DFT results

ZrO₂ in the tetragonal P42/nmc structure with Al replacing 6.25% of the cations, charge-balanced by vacancies on 1.56% of the O sites, clamped to the polar phase's (111) plane at 0% biaxial strain, in its own lowest orientation, one quasi-random Zr30Al2O63 cell by DFT (LDA) (remark: the same calculation in r2SCAN+rVV10 missed its lab check) => relative energy with respect to the ferroelectric Pca2_1 film -9.7 meV per formula unit
monoclinic P21/c ZrO₂ doped with 6.25% Ce on the cation sites, clamped to the polar phase's (111) plane at +3% biaxial strain, in its own lowest orientation, one quasi-random Zr30Ce2O64 cell by DFT-r2SCAN (remark: not checked against measurements) => relative energy with respect to the ferroelectric Pca2_1 film -39.5 meV per formula unit
Si-doped tetragonal ZrO₂ (P42/nmc) with 6.25% of the cation sites substituted, clamped to the polar phase's (001) plane at -1% biaxial strain, in its own lowest orientation, one quasi-random Zr30Si2O64 cell by HSE06 on r2SCAN+rVV10 geometries (remark: the same calculation in r2SCAN+rVV10 missed its lab check; the tetragonal cell is distorted, and is tetragonal only on average) => relative energy with respect to the ferroelectric Pca2_1 film -37.8 meV per formula unit
orthorhombic Pbcn HfO₂, clamped to the polar phase's (001) plane at -1% biaxial strain, in its own lowest orientation by HSE06 on r2SCAN+rVV10 geometries (remark: not checked against measurements) => relative energy with respect to the ferroelectric Pca2_1 film -17.6 meV per formula unit